* Sr2CaIr in Pnma, (010) facet, 9.7 Å thick layer: r²SCAN surface formation energy 0.4 J/m²
* ordered Mg0.5Zn0.5O in P4/nmm, (100) facet, 9.0 Å thick layer: HSE surface formation energy 1.9 J/m²
* TaRhSi in Pnma, (100) surface, 9.5 Å film: DFT-LDA (remark: doubtful: it includes the strain energy of another functional's geometry) surface formation energy 3.4 J/m²
* TiTa2Nb2 in C2/m, (100) facet, 6.7 Å thick layer: HISS (remark: doubtful: it includes the strain energy of another functional's geometry) surface formation energy 3.1 J/m²
* Ir2Ni in I4/mmm, (001) facet, 21.6 Å thick layer: vdW-DF-C09 (remark: doubtful: it includes the strain energy of another functional's geometry) surface formation energy 3.9 J/m²
* Sc3Sb2Te in C2/m, (100) facet, 14.5 Å thick layer: GGA-PBEsol surface formation energy 0.6 J/m²
* Ni2Al5 in C2/c, (001) surface, 9.9 Å film: PET-OMat-S (machine-learned potential) surface formation energy 1.5 J/m²
* ZrTa2 in P63/mmc, (10-10) facet, 4.8 Å thick layer: HISS (remark: doubtful: it includes the strain energy of another functional's geometry) surface formation energy 2.1 J/m²
* Ba4Mg5La in P4/mmm, (110) facet, 8.9 Å thick layer: r²SCAN surface formation energy 0.5 J/m²
* Nb8Ir in I4/mmm, (110) facet, 13.7 Å thick layer: HSE (remark: doubtful: it includes the strain energy of another functional's geometry) surface formation energy 2.6 J/m²
* CrB-type ScGa, (100) facet, 7.9 Å thick layer: DFT-LDA (remark: doubtful: it includes the strain energy of another functional's geometry) surface formation energy 1.6 J/m²
* V3Mn2Fe in P4/mmm, (101) surface, 10.8 Å film: PET-OMat-S (machine-learned potential) surface formation energy 3.1 J/m²
* Mg6Pd5Sn in Immm, (010) facet, 10.0 Å thick layer: HISS (remark: doubtful: it includes the strain energy of another functional's geometry) surface formation energy 1.1 J/m²
* HfZr2 in Cmcm, (001) facet, 10.1 Å thick layer: PET-OMAD-S (machine-learned potential) surface formation energy 1.6 J/m²
* Sc2SbSe in Pnma, (001) surface, 20.2 Å film: optB88-vdW (remark: doubtful: it includes the strain energy of another functional's geometry) surface formation energy 1.4 J/m²
* Ti2PtAl3 in P63/mmc, (10-10) facet, 8.9 Å thick layer: MACE-MPA-0 (machine-learned potential) surface formation energy 1.6 J/m²
* CaMgAu4In2 in R-3m, (11-20) facet, 4.8 Å thick layer: r²SCAN surface formation energy 0.8 J/m²
* BaSF in C2/m, (100) facet, 11.7 Å thick layer: HSE12s (remark: doubtful: it includes the strain energy of another functional's geometry) surface formation energy 0.6 J/m²
* YSc2Te4 in C2/m, (001) facet, 12.8 Å thick layer: DFT-LDA (remark: doubtful: it includes the strain energy of another functional's geometry) surface formation energy 1.0 J/m²
* PbO2 in Pnnm, (001) surface, 8.5 Å film: DFT-LDA surface formation energy 1.8 J/m²
* RbK2P in Fm-3m, (110) facet, 14.0 Å thick layer: DFT-LDA (remark: doubtful: it includes the strain energy of another functional's geometry) surface formation energy 0.4 J/m²
* La2ReO5 in I4/m, (100) facet, 8.9 Å thick layer: r²SCAN (remark: doubtful: it includes the strain energy of another functional's geometry) surface formation energy 1.3 J/m²
* Ta4Rh in I4/m, (110) surface, 5.0 Å film: r2SCAN+D3(BJ)-ATM surface formation energy 3.7 J/m²
* ordered Zr0.75Ti0.25As in P3m1, (11-20) facet, 3.7 Å thick layer: GGA-PBEsol surface formation energy 1.3 J/m²
* YRhAu2 in I4/mmm, (100) facet, 8.0 Å thick layer: r²SCAN surface formation energy 1.6 J/m²
* Mg2Zn3S5 in Imm2, (100) surface, 7.7 Å film: HISS (remark: doubtful: it includes the strain energy of another functional's geometry) surface formation energy 0.6 J/m²
* Rb2ZnGe in Cmcm, (010) facet, 19.6 Å thick layer: r2SCAN+SOC (remark: doubtful: it includes the strain energy of another functional's geometry) surface formation energy 0.5 J/m²
* Co2AgCu2Al5 in Cm, (010) surface, 4.0 Å film: r²SCAN surface formation energy 1.5 J/m²
* Y4PdZn2Al in R-3m, (10-10) facet, 7.2 Å thick layer: HSEsol (remark: doubtful: it includes the strain energy of another functional's geometry) surface formation energy 1.4 J/m²
* ScCoFeGe2 in I-4m2, (100) facet, 3.9 Å thick layer: r²SCAN (remark: doubtful) surface formation energy 1.3 J/m²
* V5Ru2Fe in I4/mmm, (100) facet, 8.3 Å thick layer: GGA-PBEsol surface formation energy 3.1 J/m²
* IrCo in P-3m1, (10-11) facet, 4.4 Å thick layer: HISS (remark: doubtful: it includes the strain energy of another functional's geometry) surface formation energy 2.7 J/m²